LDA on r²SCAN+rVV10 geometries gives a free-standing (001) slab of polar orthorhombic (Pca21) HfO2 with 6 cation layers (polar axis along c, uptake of 1 HF per face per 26 Å² cell, face polarity as cut) (remark: not checked against measurements; the film left that phase as it relaxed, and what it became depends on the search; rough, as the bare film leaves this phase) an E_ads per HF on the clean slab (negative if exothermic) of -2.787 eV.
HSE06 on r²SCAN+rVV10 geometries predicts that an unsupported 6-cation-layer Hf0.5Zr0.5O2 (100) slab cleaved from the antipolar Pbca phase (indexed with a = 10.0 Å, b = 5.2 Å, c = 5.1 Å, alternating Hf/Zr layers, coverage of 1 HCl per 27 Å² surface cell on each side) (remark: not checked against measurements; the bare film is only metastable) has an E_ads per HCl on the clean slab (negative if exothermic) of -1.862 eV.